DFT results

According to PBEsol+DMFT at 600 K with a fixed double counting, RhCo<sub>2</sub>TaH (P4/mmm, no. 123) (double counting: fixed, kelvin: 600) has a magnetic ions' share of the states at the poorer edge of the gap by DMFT, taken as 0 if there is no gap or a wide band sets it of 0.0 %. At the GW (G0W0 from HSE06) level, CsHSe (P4/nmm, no. 129) (start: HSE06) shows a theoretical band gap of 4.97 eV. At the r2SCAN+rVV10 level, PbHgTe2 (Pnma) shows a volume of 34.1 Å³ per atom. At the r²SCAN level, PtIr<sub>2</sub>Mg<sub>5</sub> (P4/mmm, no. 123) shows a theoretical band gap of 0.00 eV. At the r²SCAN level, Tc2CoB2 (Immm) (remark: the magnetic order is undecided) shows a largest atomic moment of 0.11 μB, a magnetisation of 0.03 T, a size of the spin polarisation at Fermi level of 4 % and a lead of parallel spins over the best other order of 0.0 meV per magnetic atom. According to HSE06, ThCr2Si2-type Co<sub>2</sub>TlSe<sub>2</sub> has a theoretical band gap of 0.00 eV. According to PBEsol+DMFT at 600 K, LiMnRuCl6 (P312) (double counting: following, kelvin: 600) has a magnetic ions' share of the states at the poorer edge of that gap of 79 %. According to HSE06, LiB<sub>3</sub>O<sub>5</sub> (Cmc2<sub>1</sub>, no. 36) has a theoretical band gap of 9.05 eV. In experiments on LiB3O5 (Pna21), the band gap is 7.75 eV (298 K, direct).